## amorphous Si3N4 with NH2 and NH surface densities of 4.3 and 4.3 nm⁻², respectively, C atom (bonded to 2 H and 2 C; one of 2 alike) of intact adsorbed butanal, coverage 0.86 per nm²
PBEsol ΔSCF on r2SCAN+rVV10 geometries results
remark: its lab check passed, but had no case like this; one small patch, and a learned potential made the glass; the surface is metastable, as it has a lower form; at best metastable, as a reacted form is lower
C 1s core ionization energy (relative to the vacuum level of the surface with no adsorbate, calibrated using one experimental peak): 289.55 eV